Calculated properties

## a-InGaZnO (In:Ga:Zn = 2:1:1), O atom (neighbours Ga at 1.83 Å (which has 4 O), Zn at 1.92 Å (4 O), In at 2.17 Å (5 O), In at 2.63 Å (6 O); 2.9 Å from the defect) at an O vacancy (charge +2; the missing O was bonded to 2 In and 1 Ga; nearest metals In at 2.3 Å, Ga at 2.4 Å, In at 2.4 Å, In at 2.7 Å and Ga at 3.5 Å), broadening = 1 eV, energy calibrated to expt. ZnO peak
r²SCAN with a full core hole results
remark: such values missed their lab check; a learned potential made the glass; includes a lasting rearrangement of the glass
oxygen K-edge photoabsorption onset (defined by σ reaching 0.25 Mb): 532.00 eV
centroid energy of the O K-edge absorption spectrum between 528 and 548 eV: 538.53 eV
position of the 1st of 3 absorption peaks at the O K edge: 533.6 eV
O K-edge photoabsorption peak location (no. 2 of 3): 535.9 eV
O K-edge XANES peak position (peak 3 of 3): 537.9 eV

## glassy Ga2O3, O atom (of those within 4 Å) whose 1s level changes most at an O vacancy (charge +2)
LAK with a full core hole on r²SCAN geometries results
remark: such values missed their lab check; a learned potential made the glass; some sites aren't minima in HSE06; some sites include a lasting rearrangement of the glass
arithmetic mean of the oxygen K-edge onsets of 16 sites (defined at 0.25 Mb, 1 eV spectral broadening, energy axis calibrated with the measured ZnO peak): 532.69 eV
lower end of the range of oxygen K-edge onsets across 16 sites (defined at 0.25 Mb, 1 eV spectral broadening, energy axis calibrated with the measured ZnO peak): 532.08 eV
16-site maximum of the O K-shell photoabsorption threshold Eth (0.25 Mb crossing, 1 eV smearing, calibrated to the experimental ZnO peak position): 533.18 eV
1σ scatter of the O K-edge XAS onset over 16 sites: 0.32 eV
centroid of the O K-edge X-ray absorption spectrum between 528 and 548 eV, broadened by 1 eV, aligned to the experimental peak of ZnO and averaged over 16 sites: 538.80 eV
lowest O K-edge XAS centroid among 16 sites (528–548 eV window, 1 eV broadening, aligned to the experimental peak of ZnO): 538.42 eV

## low-density a-InGaZnO4 model with ρ = 5.53 g·cm⁻³, O atom (neighbours In at 2.06 Å (which has 5 O), In at 2.10 Å (5 O), In at 2.12 Å (5 O), Zn at 2.23 Å (5 O)), defect-free, melt-quenched sample 4, broadened by 1 eV, energy scale aligned to the experimental peak of ZnO
r²SCAN with a full core hole results
remark: such values missed their lab check; a learned potential made the glass
oxygen K-edge photoabsorption onset (defined by σ reaching 0.25 Mb): 531.79 eV
centroid energy of the O K-edge absorption spectrum between 528 and 548 eV: 538.37 eV
position of the 1st of 4 absorption peaks at the O K edge: 534.2 eV
O K-edge photoabsorption peak location (no. 2 of 4): 535.9 eV
O K-edge XANES peak position (peak 3 of 4): 539.9 eV
oxygen K-edge absorption peak energy (4th of 4 peaks): 542.4 eV

## non-crystalline In-Ga oxide of metal composition In:Ga = 1:1, O atom (neighbours Ga at 1.88 Å (which has 4 O), In at 2.21 Å (6 O), In at 2.22 Å (6 O), In at 2.36 Å (6 O)), defect-free, melt-quenched sample 3, broadened by 1 eV, energy scale aligned to the experimental peak of ZnO
r²SCAN with half a core hole results
remark: such values missed their lab check; a learned potential made the glass
oxygen K-edge photoabsorption onset (defined by σ reaching 0.25 Mb): 532.44 eV
centroid energy of the O K-edge absorption spectrum between 528 and 548 eV: 538.26 eV
position of the 1st of 2 absorption peaks at the O K edge: 534.7 eV
O K-edge photoabsorption peak location (no. 2 of 2): 537.5 eV

## a-InGaZnO (In:Ga:Zn = 4:2:3), O atom (neighbours In at 2.03 Å (which has 6 O), In at 2.07 Å (5 O), In at 2.08 Å (5 O)), defect-free, melt-quenched sample 1, broadened by 1 eV, energy scale aligned to the experimental peak of ZnO
r²SCAN with half a core hole results
remark: such values missed their lab check; a learned potential made the glass
oxygen K-edge photoabsorption onset (defined by σ reaching 0.25 Mb): 531.29 eV
centroid energy of the O K-edge absorption spectrum between 528 and 548 eV: 538.79 eV
position of the 1st of 2 absorption peaks at the O K edge: 533.3 eV
O K-edge photoabsorption peak location (no. 2 of 2): 540.2 eV

## a-InGaZnO (In:Ga:Zn = 5:1:3), O atom (neighbours Zn at 2.06 Å (which has 5 O), In at 2.09 Å (5 O), In at 2.12 Å (6 O), In at 2.46 Å (5 O)), defect-free, melt-quenched sample 3, broadened by 1 eV, energy scale aligned to the experimental peak of ZnO
r²SCAN with half a core hole results
remark: such values missed their lab check; a learned potential made the glass
oxygen K-edge photoabsorption onset (defined by σ reaching 0.25 Mb): 531.21 eV
centroid energy of the O K-edge absorption spectrum between 528 and 548 eV: 538.33 eV
position of the 1st of 2 absorption peaks at the O K edge: 533.1 eV
O K-edge photoabsorption peak location (no. 2 of 2): 538.2 eV

## a-InGaZnO (In:Ga:Zn = 5:1:6), O atom (neighbours Zn at 1.98 Å (which has 4 O), In at 2.10 Å (6 O), In at 2.15 Å (6 O), In at 2.28 Å (6 O)), defect-free, melt-quenched sample 3, broadened by 1 eV, energy scale aligned to the experimental peak of ZnO
LAK with a full core hole on r²SCAN geometries results
remark: such values missed their lab check; a learned potential made the glass
oxygen K-edge photoabsorption onset (defined by σ reaching 0.25 Mb): 531.52 eV
centroid energy of the O K-edge absorption spectrum between 528 and 548 eV: 538.40 eV
position of the 1st of 4 absorption peaks at the O K edge: 534.4 eV
O K-edge photoabsorption peak location (no. 2 of 4): 537.1 eV
O K-edge XANES peak position (peak 3 of 4): 540.4 eV
oxygen K-edge absorption peak energy (4th of 4 peaks): 544.7 eV

## a-InGaZnO (In:Ga:Zn = 1:3:6), O atom (neighbours Ga at 1.81 Å (which has 4 O), Zn at 1.88 Å (4 O), Zn at 1.91 Å (4 O); 2.96 Å from the defect) at an O vacancy (charge +2; the missing O was bonded to 1 Ga and 3 Zn; nearest metals Zn at 2.0 Å, Zn at 2.5 Å, Zn at 2.7 Å, Ga at 2.8 Å and Ga at 3.1 Å), broadening = 1 eV, energy calibrated to expt. ZnO peak
r²SCAN with half a core hole results
remark: such values missed their lab check; a learned potential made the glass; includes a lasting rearrangement of the glass
oxygen K-edge photoabsorption onset (defined by σ reaching 0.25 Mb): 532.02 eV
centroid energy of the O K-edge absorption spectrum between 528 and 548 eV: 539.35 eV
position of the 1st of 4 absorption peaks at the O K edge: 534.5 eV
O K-edge photoabsorption peak location (no. 2 of 4): 538.1 eV
O K-edge XANES peak position (peak 3 of 4): 540.8 eV
oxygen K-edge absorption peak energy (4th of 4 peaks): 543.5 eV

## a-InGaZnO (In:Ga:Zn = 1:1:4), O atom (of a hydroxyl; neighbours Zn at 1.96 Å (which has 4 O), Zn at 2.01 Å (4 O), In at 2.36 Å (5 O); H at 0.980 Å; 0.98 Å from the defect) at interstitial H (charge +1; as a hydroxyl; nearest metals Zn at 2.3 Å, Zn at 2.4 Å, Zn at 2.5 Å, Zn at 2.6 Å and In at 2.7 Å), broadening = 1 eV, energy calibrated to expt. ZnO peak
LAK with a full core hole on r²SCAN geometries results
remark: such values missed their lab check; a learned potential made the glass
oxygen K-edge photoabsorption onset (defined by σ reaching 0.25 Mb): 533.96 eV
centroid energy of the O K-edge absorption spectrum between 528 and 548 eV: 539.26 eV
position of the 1st of 2 absorption peaks at the O K edge: 537.1 eV
O K-edge photoabsorption peak location (no. 2 of 2): 544.8 eV

## glassy In2O3, O atom (of a hydroxyl; neighbours In at 2.19 Å (which has 5 O), In at 2.25 Å (5 O), In at 2.54 Å (6 O); H at 0.978 Å; 0.98 Å from the defect) at interstitial H (charge +1; as a hydroxyl; nearest metals In at 2.6 Å, In at 2.6 Å, In at 2.6 Å, In at 3.1 Å and In at 3.5 Å), broadening = 1 eV, energy calibrated to expt. ZnO peak
LAK with a full core hole on r²SCAN geometries results
remark: such values missed their lab check; a learned potential made the glass
oxygen K-edge photoabsorption onset (defined by σ reaching 0.25 Mb): 533.23 eV
centroid energy of the O K-edge absorption spectrum between 528 and 548 eV: 539.11 eV
position of the 1st of 2 absorption peaks at the O K edge: 535.6 eV
O K-edge photoabsorption peak location (no. 2 of 2): 538.9 eV

## amorphous In-Zn oxide (In:Zn = 1:1), O atom (of a hydroxyl; neighbours Zn at 1.97 Å (which has 4 O), Zn at 2.06 Å (4 O), Zn at 2.46 Å (5 O); H at 1.024 Å; 1.02 Å from the defect) at interstitial H (charge +1; as a hydroxyl; nearest metals Zn at 2.2 Å, Zn at 2.3 Å, In at 2.4 Å, Zn at 2.8 Å and In at 2.9 Å), 1 eV broadening, energy scale calibrated to ZnO's measured peak
r²SCAN with half a core hole results
remark: such values missed their lab check; a learned potential made the glass
oxygen K-edge photoabsorption onset (defined by σ reaching 0.25 Mb): 533.01 eV
centroid energy of the O K-edge absorption spectrum between 528 and 548 eV: 539.99 eV
position of the 1st of 2 absorption peaks at the O K edge: 536.5 eV
O K-edge photoabsorption peak location (no. 2 of 2): 541.3 eV

## amorphous In-Ga-Zn oxide (In:Ga:Zn = 1:2:1), O atom (neighbours Ga at 1.83 Å (which has 5 O), Zn at 1.86 Å (4 O), Zn at 2.00 Å (5 O)), defect-free, quenched sample 4, 1 eV broadening, energy scale calibrated to ZnO's measured peak
LAK with a full core hole on r²SCAN geometries results
remark: such values missed their lab check; a learned potential made the glass
oxygen K-edge photoabsorption onset (defined by σ reaching 0.25 Mb): 532.17 eV
centroid energy of the O K-edge absorption spectrum between 528 and 548 eV: 538.63 eV
position of the 1st of 2 absorption peaks at the O K edge: 534.6 eV
O K-edge photoabsorption peak location (no. 2 of 2): 539.6 eV

## a-InGaZnO (In:Ga:Zn = 3:1:1), O atom (neighbours In at 2.09 Å (which has 5 O), In at 2.12 Å (5 O), In at 2.12 Å (5 O); 2.35 Å from the defect) at an O vacancy (charge 0; the missing O was bonded to 3 In and 1 Ga; nearest metals In at 1.7 Å, Ga at 1.7 Å, In at 2.6 Å, In at 2.8 Å and In at 3.5 Å), broadening = 1 eV, energy calibrated to expt. ZnO peak
LAK with a full core hole on r²SCAN geometries results
remark: such values missed their lab check; a learned potential made the glass
oxygen K-edge photoabsorption onset (defined by σ reaching 0.25 Mb): 530.96 eV
centroid energy of the O K-edge absorption spectrum between 528 and 548 eV: 538.40 eV
position of the 1st of 4 absorption peaks at the O K edge: 532.3 eV
O K-edge photoabsorption peak location (no. 2 of 4): 537.0 eV
O K-edge XANES peak position (peak 3 of 4): 540.0 eV
oxygen K-edge absorption peak energy (4th of 4 peaks): 542.2 eV

## amorphous In-Zn oxide (In:Zn = 1:3), O atom (neighbours Zn at 1.99 Å (which has 5 O), Zn at 2.04 Å (4 O), Zn at 2.08 Å (4 O), In at 2.19 Å (6 O)), defect-free, quenched sample 4, 1 eV broadening, energy scale calibrated to ZnO's measured peak
r²SCAN with half a core hole results
remark: such values missed their lab check; a learned potential made the glass
oxygen K-edge photoabsorption onset (defined by σ reaching 0.25 Mb): 531.40 eV
centroid energy of the O K-edge absorption spectrum between 528 and 548 eV: 538.77 eV
position of the 1st of 3 absorption peaks at the O K edge: 533.4 eV
O K-edge photoabsorption peak location (no. 2 of 3): 536.9 eV
O K-edge XANES peak position (peak 3 of 3): 544.9 eV

## amorphous In-Ga oxide (In:Ga = 3:1), O atom (neighbours Ga at 1.88 Å (which has 4 O), In at 2.06 Å (6 O), In at 2.10 Å (5 O)), defect-free, quenched sample 4, 1 eV broadening, energy scale calibrated to ZnO's measured peak
r²SCAN with a full core hole results
remark: such values missed their lab check; a learned potential made the glass
oxygen K-edge photoabsorption onset (defined by σ reaching 0.25 Mb): 531.96 eV
centroid energy of the O K-edge absorption spectrum between 528 and 548 eV: 538.54 eV
position of the 1st of 2 absorption peaks at the O K edge: 533.8 eV
O K-edge photoabsorption peak location (no. 2 of 2): 537.2 eV

## a-InGaZnO (In:Ga:Zn = 1:3:2), O atom (neighbours Ga at 1.82 Å (which has 4 O), Zn at 2.03 Å (4 O), In at 2.13 Å (5 O), Zn at 2.37 Å (5 O)), defect-free, quenched sample 4, rearranged to a lower-energy structure, broadened by 1 eV, energy axis aligned to the experimental ZnO peak
r²SCAN with a full core hole results
remark: such values missed their lab check; a learned potential made the glass
oxygen K-edge photoabsorption onset (defined by σ reaching 0.25 Mb): 532.22 eV
centroid energy of the O K-edge absorption spectrum between 528 and 548 eV: 538.42 eV
position of the 1st of 3 absorption peaks at the O K edge: 534.3 eV
O K-edge photoabsorption peak location (no. 2 of 3): 537.5 eV
O K-edge XANES peak position (peak 3 of 3): 539.4 eV

## amorphous In-Ga-Zn oxide (In:Ga:Zn = 4:1:1), O atom (neighbours Zn at 2.05 Å (which has 4 O), Ga at 2.05 Å (5 O), In at 2.17 Å (5 O), In at 2.23 Å (5 O)), defect-free, quenched sample 4, 1 eV broadening, energy scale calibrated to ZnO's measured peak
r²SCAN with a full core hole results
remark: such values missed their lab check; a learned potential made the glass
oxygen K-edge photoabsorption onset (defined by σ reaching 0.25 Mb): 531.51 eV
centroid energy of the O K-edge absorption spectrum between 528 and 548 eV: 538.29 eV
position of the 1st of 3 absorption peaks at the O K edge: 534.2 eV
O K-edge photoabsorption peak location (no. 2 of 3): 538.0 eV
O K-edge XANES peak position (peak 3 of 3): 542.2 eV